Calculated properties

Compound & Space group & Method & Result \\
\hline
AlLaTe$_{2}$ & Pm, No. 6 & r²SCAN+rVV10 shifted to the HSE06 gap & RI at 589 nm (along b) 3.31; refractive index n$_{a}$ at 589 nm 4.53; refractive index at 589 nm normal to the ab plane 4.71 \\
FeKSSe & C2, No. 5 & r²SCAN+rVV10 & enthalpy of formation -1.0 eV per atom \\
BiPa3S8 & R-3m & r²SCAN+rVV10 & volume per atom 31 Å³ per atom \\
Y4Mg3Pt2 & P2/m & DFT-r2SCAN & NN Y–Pt separation 2.77 Å; NN Mg–Pt separation 2.93 Å \\
SZr$_{3}$ & I-4, No. 82 & DFT-r2SCAN & calculated VBM–CBM gap 0.0 eV \\
Ba$_{5}$Cd$_{2}$O$_{2}$Sb$_{4}$ & C2/m, No. 12 & r²SCAN+rVV10 & electron effective mass m* 0.34 m₀ \\
KO$_{6}$OsTe & P312, No. 149 & r²SCAN shifted to the HSE06 gap & real part of the refractive index at 589 nm with the electric field perpendicular to c 2.53; real part of the refractive index for E ∥ c at 589 nm 1.86 \\
GaIY & P-3m1, No. 164 & r²SCAN+rVV10 & C$_{11}$ 104 GPa; C$_{12}$ 23.3 GPa; C$_{13}$ 12.2 GPa; C$_{33}$ 40.1 GPa; C$_{44}$ 12.1 GPa; C$_{14}$ 4.5 GPa \\
Ge$_{2}$RhY$_{2}$ & C2/m, No. 12 & DFT-r2SCAN & imaginary part of the dielectric constant due to interband transitions at 0.5 eV 39; imaginary part of the dielectric constant due to interband transitions at 0.75 eV 31; imaginary part of the dielectric constant due to interband transitions at 1 eV 26; imaginary part of the dielectric constant due to interband transitions at 1.25 eV 20; imaginary part of the dielectric constant due to interband transitions at 1.5 eV 17; imaginary part of the dielectric constant due to interband transitions at 2 eV 15 \\
B$_{4}$H$_{12}$O$_{3}$Sr$_{3}$ & Cmc2$_{1}$, No. 36 & r²SCAN shifted to the HSE06 gap & refractive index n$_{a}$ at 589 nm 1.64; RI at 589 nm (along b) 1.63; real part of the refractive index for E ∥ c at 589 nm 1.63 \\
AgBa$_{2}$Ge$_{4}$Pd$_{3}$ & P-4m2, No. 115 & DFT-r2SCAN & mean Bader atomic volume of barium 24.7 Å³; mean Bader atomic volume of palladium 21.8 Å³; mean Bader atomic volume of silver 20.5 Å³; mean Bader atomic volume of germanium 20.0 Å³ \\
Al$_{3}$Ba$_{5}$F$_{19}$ & I4/m, No. 87 & DFT-r2SCAN & electron effective mass for density of states calculations 0.64 m₀; electron effective density of states (Nc) at 300 K 1.3e+19 cm⁻³; CB1–CB2 separation 0.31 eV; hole effective mass 44 m₀; hole DOS mass m$_{dh}$ 29 m₀; effective density of states for holes at T = 300 K 4e+21 cm⁻³ \\
Cu$_{4}$InLa$_{2}$Sn$_{3}$ & P-4m2, No. 115 & DFT-r2SCAN & number of electrons in occupied 5p states per Sn atom 3.1; occupied Sn 5p band center relative to the Fermi level -2.73 eV \\
MnSnS2 & R-3m & DFT-r2SCAN & average Bader charge of Mn 1.34 e; average Bader charge of Sn 0.45 e; average Bader charge of S -0.89 e \\
AsGe$_{3}$Te$_{6}$ & P2$_{1}$/m, No. 11 & r²SCAN+rVV10 & enthalpy of formation 0.0 eV per atom \\
IrP$_{2}$RhSr & P3$_{2}$21, No. 154 & r²SCAN shifted to the HSE06 gap & calculated absorption onset relative to the band gap 0.02 eV; direct absorption onset at α = 10 μm⁻¹ 0.82 eV; absorption coefficient at 589 nm from direct transitions 67 per μm; ideal solar cell efficiency for a 0.5 μm thick absorber with direct absorption only 19.5 % \\
Ca$_{3}$Cr$_{2}$O$_{12}$Ti$_{3}$ & Ia-3d, No. 230 & r²SCAN+U & ∂E$_{g}$/∂p -4.5 meV/GPa; calculated hydrostatic deformation potential of the gap (dE_g/dlnV) 0.60 eV; calculated dE_g^dir/d ln V 0.60 eV; log-log slope of magnetic moment versus volume 0.11; bulk modulus of elasticity 133 GPa \\
SnZr$_{3}$ & Pmmn, No. 59 & DFT-r2SCAN & average Bader charge of Zr 0.53 e; average Bader charge of Sn -1.59 e \\
TiMn3Ir2Al2 & P-4m2 & DFT-r2SCAN & main component V$_{zz}$ of the EFG tensor at Ti -0.56 ×10²¹ V/m²; (V$_{xx}$ − V$_{yy}$)/V$_{zz}$ at the Ti site 0.00; Ti NQCC (absolute value) 3.33 MHz; highest zero-field quadrupole resonance frequency of the Ti nuclei 0.713 MHz \\
Cd$_{3}$Na$_{4}$Se$_{5}$ & Pnma, No. 62 & r²SCAN + SOC & spin splitting ΔE$_{VB}$ 0.00 meV; linear-in-k valence-band spin-splitting parameter 0.00 eV Å; magnitude of the conduction-band spin splitting 0.00 meV; spin-splitting strength α in the conduction band 0.00 eV Å \\
Cl$_{6}$In$_{2}$SnZn & P1, No. 1 & r²SCAN+rVV10 & number of electrons in occupied 3d states per Zn atom 10; VBM-referenced center of mass of the occupied Zn 3d partial DOS -6.42 eV; number of electrons in occupied 5s states per In atom 1.8; VBM-referenced center of mass of the occupied In 5s partial DOS -2.24 eV; number of electrons in occupied 5p states per In atom 0.9; number of electrons in occupied 5s states per Sn atom 1.8 \\
Co$_{4}$Pd$_{3}$ & I4/mmm, No. 139 & DFT-r2SCAN & real part of the dielectric function at 633 nm -20; imaginary part of the relative permittivity at 633 nm 21 \\
CoHf$_{2}$Ni & Amm2, No. 38 & DFT-r2SCAN & volume per atom 16 Å³ per atom \\
ordered AgTe$_{0.5}$S$_{0.5}$ & Cm, No. 8 & r²SCAN+rVV10 & electron effective mass m* 0.16 m₀ \\